We ran r²SCAN on Ga2La2Pt (space group C2/m) and found that its energy of formation is -0.92 eV/atom.
We ran r²SCAN on NaCu2AsS4 (space group I-42m) and found that its energy of formation is -0.47 eV/atom.
When SrAgAu2Ga (space group I-4m2) is calculated with r²SCAN, the energy of formation is -0.49 eV/atom.
We ran r²SCAN on Ga2LaPtRh (space group P4/nmm) and found that its energy of formation is -0.93 eV/atom.
We ran r2SCAN+U+rVV10 on Cl6Cu2Pu (space group P21/c) and found that its energy of formation is -1.47 eV/atom.
We ran r²SCAN on TcO2F (space group Imma) and found that its energy of formation is -1.83 eV/atom.
When GeNNi2Sr2 (space group Immm) is calculated with r²SCAN, the energy of formation is -0.59 eV/atom.
When FRbS2Zr (space group P21/m) is calculated with r2SCAN+rVV10, the energy of formation is -2.39 eV/atom.